According to r²SCAN+rVV10, titanium-doped Hf₀.₅Zr₀.₅O₂, monoclinic P21/c polymorph, 6.25% cation-site doping (epitaxially strained to the (001) plane of the polar phase at -1% biaxial strain, in its own lowest-energy orientation, single Hf₁₅Zr₁₅Ti₂O₆₄ SQS) has a Bader charge of Ti (average) of 2.35 e, a Bader charge of Hf (average) of 2.72 e, a Bader charge of Zr (average) of 2.68 e and a Bader charge of O (average) of -1.34 e.
At the r²SCAN+rVV10 level, tetragonal ZrO₂:Ti (P42/nmc, Ti at 6.25% of cations) (epitaxially strained to the (111) plane of the polar phase at +1% biaxial strain, in its own lowest-energy orientation, single Zr₃₀Ti₂O₆₄ SQS) shows a Bader charge of Ti (average) of 2.34 e, a Bader charge of Zr (average) of 2.69 e and a Bader charge of O (average) of -1.34 e.